DFT results

Hf2TaTe6 in C2/m by r²SCAN+D3(BJ) -> mean interlayer spacing ⟨d⟩ 6.971 Å